Calculated properties

r2SCAN meta-GGA run on Ag₂Cr₂GeS₆ (C2/m, #12), 300 K finished: lattice contribution to the thermal conductivity along a within one grain of size 100 nm = 4.1 W/(m·K), lattice thermal conductivity along the b axis within a single 100 nm grain = 3.6 W/(m·K), intragranular κ_lat along the c axis (grain size 100 nm) = 2.9 W/(m·K)
r2SCAN meta-GGA run on Sr₃P₃N₇ (P2/c, #13), 300 K finished: lattice contribution to the thermal conductivity along a within one grain of size 100 nm = 3.5 W/(m·K), lattice thermal conductivity along the b axis within a single 100 nm grain = 1.8 W/(m·K), intragranular κ_lat along the c axis (grain size 100 nm) = 4.8 W/(m·K)